## CaZrN2O8 (P-3)
r2SCAN results
remark: doubtful
hole effective mass m_h* harmonically averaged over directions: 1.850 m0

## ZrNbNi₂Ge₂ (#31)
r2SCAN results
density ρ: 8.361 g/cm^3
nearest-neighbor distance averaged over all atoms: 2.480 Å
cell parameter a: 3.830 Å
b lattice parameter: 6.403 Å
c: 7.237 Å
average of the 16 shortest interatomic distances from the Nb site: 2.997 Å